Computed values

DFT-PBEsol gives ZnCd3MgTe5 in R3m, no. 160 an elastic constant C13 of 27.98 GPa, an elastic constant C33 of 70.27 GPa, an elastic constant C44 of 12.48 GPa, a Poisson's ratio (Voigt–Reuss–Hill average) of 0.342, a longitudinal wave speed cL in a polycrystal of 3.354 km/s and an isotropic aggregate VS of 1.643 km/s. DFT-PBEsol predicts that CrNb3 in P4/mmm, no. 123 has an elastic constant C13 of 144.0 GPa, an elastic constant C33 of 285.1 GPa, an elastic constant C44 of 22.55 GPa, a Poisson's ratio (Voigt–Reuss–Hill average) of 0.416, a longitudinal wave speed cL in a polycrystal of 5.311 km/s and an isotropic aggregate VS of 2.014 km/s.